DFT results

compound	case	theory	remark	result
gas-phase dissociative ionization e⁻ + HfH(NMe2) → HfH + NMe2⁺ (rearranged) + 2 e⁻	-	B2GP-PLYP-D3(BJ)//ωB97X-D3(BJ)	not checked against measurements; the spin-orbit correction may lower a closed shell slightly too much	thermochemical threshold energy at 0 K 9.96 eV
OH-covered a-SiO2 with 4.1 OH nm⁻²	reaction O-H* + O-Co(iPr-amd)* → (O)2Co* + HiPr-amd (later ligand exchange; following O-H* + Co(iPr-amd)2 → O-Co(iPr-amd)* + HiPr-amd; the grafted Co is bonded to one O of the surface; iPr-amd = N,N'-diisopropylacetamidinato), lateral cell area of 1.45 nm²	ωB97M-V//r2SCAN+rVV10	r2SCAN+rVV10 missed its lab check on barriers; a spin crossing wasn't calculated; may be largely strain; one patch of a glass that a learned potential made; the reference surface isn't in its lowest form	activation barrier (from the start of the path) 0.10 eV; reverse barrier (from the adsorbed products) 0.90 eV; overall barrier (largest rise from any state to a later one, desorption included) 2.36 eV